DFT results

At the PBEsol level, WSi2 (space group I4/mmm) (C11b structure, (110)[1-11] shear at a constant hydrostatic pressure of 4 GPa, other stress components relaxed, stress and strain relative to the hydrostatic state) shows a Cauchy shear stress at 1.4% shear strain of 2.86 GPa, a Cauchy shear stress at 3.5% shear strain of 7.07 GPa, a Cauchy shear stress at 7% shear strain of 13.6 GPa, a Cauchy shear stress at 10.5% shear strain of 19.3 GPa, a Cauchy shear stress at 14% shear strain of 23.8 GPa and a Cauchy shear stress at 17.5% shear strain of 27.3 GPa.

At the PBEsol level, WC (space group P-6m2) (WC-type, (10-10)[-12-10] shear, other stress components relaxed) shows a Cauchy shear stress at 1.4% shear strain of 3.37 GPa, a Cauchy shear stress at 3.5% shear strain of 8.51 GPa, a Cauchy shear stress at 7% shear strain of 16.6 GPa, a Cauchy shear stress at 10.5% shear strain of 24.4 GPa, a Cauchy shear stress at 14% shear strain of 31.2 GPa and a Cauchy shear stress at 17.5% shear strain of 36.4 GPa.

According to PBEsol, NiSi (space group Pnma) (MnP structure with b < a < c, sheared on the (001) plane in the [010] direction, remaining stresses relaxed to zero) (remark: not well converged with the k-mesh, so an early peak may not be real) has a Cauchy shear stress at 1.4% shear strain of 1.64 GPa, a Cauchy shear stress at 3.5% shear strain of 4.04 GPa, a Cauchy shear stress at 7% shear strain of 7.36 GPa, a Cauchy shear stress at 8.8% shear strain of 8.30 GPa, a Cauchy shear stress at 10.5% shear strain of 8.70 GPa and a Cauchy shear stress at 11.4% shear strain of 8.63 GPa.

At the PBEsol level, RhAl (space group Pm-3m) (in shear on (112) along [-1-11], other stresses relaxed) shows a Cauchy shear stress at 21% shear strain of 10.6 GPa, a Cauchy shear stress at 24.5% shear strain of 11.8 GPa, a Cauchy shear stress at 28% shear strain of 12.8 GPa, a Cauchy shear stress at 31.5% shear strain of 13.3 GPa, a Cauchy shear stress at 33.1% shear strain of 13.4 GPa and a Cauchy shear stress at 35% shear strain of 13.3 GPa.

According to PBEsol, Pt (space group Fm-3m) (shear plane (001), shear direction [100], remaining stresses zero) (remark: sensitive to the electronic smearing) has a Cauchy shear stress at 1.4% shear strain of 0.97 GPa, a Cauchy shear stress at 3.5% shear strain of 2.10 GPa, a Cauchy shear stress at 4.4% shear strain of 2.36 GPa, a Cauchy shear stress at 5.2% shear strain of 2.50 GPa, a Cauchy shear stress at 5.7% shear strain of 2.50 GPa and a Cauchy shear stress at 6.1% shear strain of 2.50 GPa.

According to RPBE, CoSi2 (space group Fm-3m) (fluorite-type structure, under a constant hydrostatic pressure of 8 GPa, in shear on (001) along [110], other stresses relaxed, stress and strain counted from the hydrostatic state) (remark: the structure may change to another form before the highest stress; past the first instability in r2SCAN) has a Cauchy shear stress at 14.9% shear strain of 9.46 GPa, a Cauchy shear stress at 15.8% shear strain of 9.78 GPa, a Cauchy shear stress at 17.5% shear strain of 11.3 GPa, a Cauchy shear stress at 21% shear strain of 15.1 GPa, a Cauchy shear stress at 24.5% shear strain of 18.7 GPa and a Cauchy shear stress at 28% shear strain of 22.0 GPa.

According to PBEsol, Al (space group Fm-3m) (relaxed (111)[11-2] shear, constant hydrostatic P = 4 GPa, stress and strain measured from the pressurized state) has a Cauchy shear stress at 1.4% shear strain of 0.51 GPa, a Cauchy shear stress at 3.5% shear strain of 1.26 GPa, a Cauchy shear stress at 7% shear strain of 2.42 GPa, a Cauchy shear stress at 10.5% shear strain of 3.17 GPa and a Cauchy shear stress at 14% shear strain of 3.66 GPa.

According to r2SCAN, Ta (space group Im-3m) (shear plane (112), shear direction [11-1], remaining stresses zero) has a Cauchy shear stress at 1.4% shear strain of 0.80 GPa, a Cauchy shear stress at 3.5% shear strain of 2.10 GPa, a Cauchy shear stress at 7% shear strain of 4.00 GPa, a Cauchy shear stress at 8.8% shear strain of 4.64 GPa, a Cauchy shear stress at 9.6% shear strain of 4.74 GPa and a Cauchy shear stress at 10.5% shear strain of 4.67 GPa.

At the r2SCAN level, MoSi2 (space group I4/mmm) (C11b, [100](010) shear, all other σij = 0) (remark: past the first instability in r2SCAN) shows a Cauchy shear stress at 17.5% shear strain of 29.7 GPa, a Cauchy shear stress at 21% shear strain of 32.7 GPa, a Cauchy shear stress at 24.5% shear strain of 34.5 GPa, a Cauchy shear stress at 28% shear strain of 35.2 GPa, a Cauchy shear stress at 31.5% shear strain of 34.7 GPa and a Cauchy shear stress at 35% shear strain of 30.8 GPa.

At the RPBE level, W (space group Im-3m) (relaxed (112)[-1-11] shear, constant hydrostatic P = 8 GPa, stress and strain measured from the pressurized state) shows a Cauchy shear stress at 1.4% shear strain of 2.25 GPa, a Cauchy shear stress at 3.5% shear strain of 5.53 GPa, a Cauchy shear stress at 7% shear strain of 10.4 GPa, a Cauchy shear stress at 10.5% shear strain of 14.4 GPa, a Cauchy shear stress at 14% shear strain of 17.0 GPa and a Cauchy shear stress at 17.5% shear strain of 18.0 GPa.

According to RPBE, Ag (space group Fm-3m) (shear plane (001), shear direction [100], remaining stresses zero) has a Cauchy shear stress at 1.4% shear strain of 0.47 GPa, a Cauchy shear stress at 3.5% shear strain of 1.16 GPa, a Cauchy shear stress at 7% shear strain of 2.08 GPa, a Cauchy shear stress at 8.8% shear strain of 2.34 GPa, a Cauchy shear stress at 10.5% shear strain of 2.47 GPa and a Cauchy shear stress at 12.2% shear strain of 2.41 GPa.

At the PBEsol level, GaAs (space group F-43m) (under a constant hydrostatic pressure of 8 GPa, in shear on (111) along [11-2], other stresses relaxed, stress and strain counted from the hydrostatic state) shows a Cauchy shear stress at 21% shear strain of 4.15 GPa, a Cauchy shear stress at 24.5% shear strain of 4.09 GPa and a Cauchy shear stress at 28% shear strain of 3.94 GPa.

According to RPBE, InP (space group F-43m) (shear plane (111), shear direction [1-10], remaining stresses zero) has a Cauchy shear stress at 21% shear strain of 4.18 GPa, a Cauchy shear stress at 24.5% shear strain of 4.56 GPa, a Cauchy shear stress at 28% shear strain of 4.83 GPa, a Cauchy shear stress at 31.5% shear strain of 4.96 GPa, a Cauchy shear stress at 33.4% shear strain of 4.99 GPa and a Cauchy shear stress at 35% shear strain of 4.97 GPa.

At the r2SCAN level, GaN (space group P63mc) (hexagonal wurtzite, hydrostatic pressure held at 4 GPa, shear in the (0001)[1-100] system, other stresses kept at their hydrostatic values, stress and strain zeroed after pressurization) shows a Cauchy shear stress at 1.4% shear strain of 1.34 GPa, a Cauchy shear stress at 3.5% shear strain of 3.36 GPa, a Cauchy shear stress at 7% shear strain of 6.65 GPa, a Cauchy shear stress at 10.5% shear strain of 9.75 GPa, a Cauchy shear stress at 14% shear strain of 12.6 GPa and a Cauchy shear stress at 17.5% shear strain of 15.0 GPa.

At the r2SCAN level, Al2O3 (space group R-3c) (corundum-type structure, in shear on (0001) along [-1100], other stresses relaxed) (remark: past the first instability in r2SCAN) shows a Cauchy shear stress at 21% shear strain of 23.4 GPa, a Cauchy shear stress at 22.8% shear strain of 23.3 GPa and a Cauchy shear stress at 24.5% shear strain of 22.4 GPa.

According to RPBE, ZnO (space group P63mc) (wurtzite structure, in shear on (11-20) along [0001], other stresses relaxed) (remark: past the first instability in r2SCAN) has a Cauchy shear stress at 28% shear strain of 9.95 GPa, a Cauchy shear stress at 31.5% shear strain of 10.7 GPa, a Cauchy shear stress at 35% shear strain of 10.5 GPa and a Cauchy shear stress at 38.5% shear strain of 3.36 GPa.